Crystal; Space group; System; Theory; Result; experiment
C₁₂H₁₂O₄; C2/m; at a pressure of 3 GPa; HSE06+D3(BJ); calculated smallest direct gap 5.883 eV; -
MgY₂O₄; Cmce; -; HSE06; formation energy -3.36 eV/atom; -
cubic BaTiO₃; Pm3̄m; -2.4% biaxial strain parallel to (001), zero out-of-plane strain; HSE06; calculated smallest direct gap 3.323 eV; unstrained BaTiO3 (Pm-3m): band gap 3.41 eV (thermal gap from high-temperature equilibrium conductivity (above 600 C), conductivity minimum vs PO2)
HfCuGa2; Cmcm; at 8 GPa; PET-MAD-S 1.6 (machine-learned potential); volume 14.8 Å³/atom; -